Computed values

monoclinic Pt$_3$Si (11$\bar{1}$)/orthorhombic InSbS$_3$ (001) stack by r²SCAN+rVV10 => shortest distance across 2.31 Å, interface dipole 0.42 eV
cubic LaPd$_3$ (111)/rhombohedral RbLuO$_2$ (0001) stack by r²SCAN+rVV10 => shortest distance across 3.43 Å, interface dipole 2.30 eV
tetragonal CuAl$_2$ (101)/monoclinic Ga$_2$O$_3$ (100) stack by r²SCAN+rVV10 => shortest distance across 1.88 Å, interface dipole 0.77 eV
rock-salt HoS (100)/tetragonal ZnSnAs$_2$ (100) stack by r²SCAN+rVV10 => shortest distance across 2.83 Å, interface dipole -1.52 eV
cubic Nb$_3$Sn (111)/rhombohedral NaTmS$_2$ (0001) stack by r²SCAN+rVV10 => shortest distance across 2.71 Å, interface dipole 2.96 eV
orthorhombic YGe (111)/monoclinic Al$_2$O$_3$ (100) stack by r²SCAN+rVV10 => shortest distance across 2.53 Å, interface dipole 0.32 eV
cubic TaN (100)/cubic HfPdSn (100) stack by r²SCAN+rVV10 => shortest distance across 2.06 Å, interface dipole -1.02 eV
bcc Li (110)/rhombohedral CaMgC$_2$O$_6$ (10$\bar{1}$4) stack by r²SCAN+rVV10 => shortest distance across 1.95 Å, interface dipole 1.21 eV